| Compound | Case | Method | Remark | EB(C 1s) (adsorbate-free surface E_vac = 0, calibrated to one experimental line) [eV] |
|---|---|---|---|---|
| α-cristobalite SiO2(101) surface with 4.9 single silanol groups per nm² | C atom (in C6H16MoN3; bonded to 3 H and N; one of 2 alike) of the adsorbed product of the step O-Mo(NtBu)2(NMe2)* → O-Mo(NtBu)(NMe2)(NH)* + Me2C=CH2 (earlier: Mo(NtBu)2(NMe2)2 binds at O-H and loses NMe2 as HNMe2), areal coverage of 0.61 per square nanometer | HSE06 ΔSCF on r²SCAN+rVV10 geometries | its lab check passed, but had no case like this; the product may have lower forms | 291.38 |